Task: estimate the HISS result for Te_{Si} in elemental silicon (μ_tot(q = +2) = 0 μB, μ_tot(q = +1) = 1 μB) (remark: such barriers missed their lab check, and real ones can be far lower).
Answer: Marcus electron-capture barrier, q = +2 1.31 eV

Task: estimate the HISS result for P_{O} in monoclinic hafnium(IV) oxide (O site, CN = 3 (Hf), d_avg = 2.08 Å, M = 1 μB (q = 0), 0 μB (q = -1)) (remark: one charge is never the lowest (negative U); the host also self-traps holes; such barriers missed their lab check, and real ones can be far lower).
Answer: hole capture barrier from Marcus theory (initial charge state -1) 2.06 eV

Task: estimate the DD-r2SCAN result for Be_{C} in 4H-carborundum (k-type C site, M = 2 μB (q = +2), M = 3 μB (q = +1), metastable structure at q = +2) (remark: it has rearranged away from the named sites; one charge is never the lowest (negative U); one vibration describes it poorly; the carrier moves to other atoms on the way, and a lower barrier may exist; such barriers missed their lab check, and real ones can be far lower).
Answer: Marcus electron-capture barrier, q = +2 0.49 eV

Task: estimate the HSE result for Y_{Si} in zinc-blende SiGe (ordered-alloy cell, N↑ − N↓ equivalent to 1 μB with defect charge 0 and 0 μB with defect charge -1) (remark: other motions may carry the capture; such barriers missed their lab check, and real ones can be far lower).
Answer: Marcus electron-capture barrier, q = 0 0.52 eV

Q: What does r²SCAN give for the Vac_{O}–H_{i} center in bixbyite diindium trioxide (space group Ia-3) (N↑ − N↓ equivalent to 1 μB at q = +2 and 0 μB at q = +1, higher-lying local minimum at q = +1) (remark: one charge is never the lowest (negative U); the pair isn't bound at some charges; from an extrapolated curve; such barriers missed their lab check, and real ones can be far lower)?
A: The Marcus electron-capture barrier, q = +2 is 0.06 eV.

Task: estimate the r²SCAN result for a vacancy of Si in Si2N2O (space group Cmc21) (net spin 0 μB at charge -2 and 1 μB at charge -3, in a metastable form at charge -3) (remark: a lower electronic state was found; the carrier changes its orbital on the way; one vibration describes it poorly; such barriers missed their lab check, and real ones can be far lower).
Answer: Marcus electron-capture barrier, q = -2 0.00 eV

Task: estimate the HISS result for the As_{N}–Vac_{Ga} center in gallium mononitride (μ_tot(q = 0) = 1 μB, μ_tot(q = -1) = 0 μB) (remark: the same atoms are lower as another defect; it has rearranged away from the named sites; other motions may carry the capture; the carrier moves to other atoms on the way, and a lower barrier may exist; one vibration describes it poorly; one charge is never the lowest (negative U); such barriers missed their lab check, and real ones can be far lower).
Answer: hole capture barrier from Marcus theory (initial charge state -1) 0.46 eV

Task: estimate the DD-r2SCAN result for Vac_{O} in monoclinic gallium sesquioxide (O sublattice position coordinated by 3 Ga atoms, mean separation 1.91 Å, total spin magnetization 1 μB (charge state +1), 0 μB (charge state 0), metastable state of the 0 defect) (remark: one charge is never the lowest (negative U); the host also self-traps holes; such barriers missed their lab check, and real ones can be far lower).
Answer: hole capture barrier from Marcus theory (initial charge state 0) 0.94 eV

Q: What does HSE give for Mg on Si's site next to Sn on Si's site in alpha-quartz SiO2 (space group P3221) (net spin 1 μB at charge -1 and 0 μB at charge -2, in a metastable form at charge -2) (remark: other motions may carry the capture; such barriers missed their lab check, and real ones can be far lower)?
A: The hole capture barrier from Marcus theory (initial charge state -2) is 0.66 eV.

Task: estimate the DD-r2SCAN result for Re_{Zr} in monoclinic zirconium(IV) oxide (μ_tot(q = +1) = 2 μB, μ_tot(q = 0) = 3 μB) (remark: a lower electronic state was found; such barriers missed their lab check, and real ones can be far lower).
Answer: Marcus electron-capture barrier, q = +1 0.24 eV

Task: estimate the r²SCAN result for the N_{O}–Vac_{O} center in indium gallium zinc oxide (space group P2/m) (cation-ordered structure, O site coordinated by 2 Ga + 2 Zn (mean distance 1.99 Å) and O site coordinated by 2 Ga + 2 Zn (mean distance 1.99 Å), total magnetic moment 1 μB for q = +2 and 0 μB for q = +1, metastable configuration at q = +2) (remark: the pair isn't bound at some charges; one charge would lose its carrier to a band; from an extrapolated curve; such barriers missed their lab check, and real ones can be far lower).
Answer: Marcus electron-capture barrier, q = +2 0.70 eV and hole capture barrier from Marcus theory (initial charge state +1) 0.24 eV

Task: estimate the DD-r2SCAN result for P_{N} in beta-trisilicon tetranitride (space group P63/m) (N site, CN = 3 (Si), d_avg = 1.73 Å, M = 0 μB (q = +2), 1 μB (q = +1)) (remark: one charge is never the lowest (negative U); such barriers missed their lab check, and real ones can be far lower).
Answer: Marcus electron-capture barrier, q = +2 1.09 eV, hole capture barrier E_b (classical, CCD, initial charge state q = +1) 0.08 eV and hole capture barrier from Marcus theory (initial charge state +1) 0.00 eV